Computed values

The (110) surface of NbC in F-43m (5.1 Å film) was studied in GGA-PBE, where its surface energy equals 1.93 J/m2. As measured, NbC (Fm-3m) has a mean surface energy of 2.35 J/m².
Within PBE+D4, the (11-20) surface of LuAlO3 in R3c (10.5 Å film) (remark: doubtful: it includes the strain energy of another functional's geometry) is found to have a surface energy of 1.63 J/m2.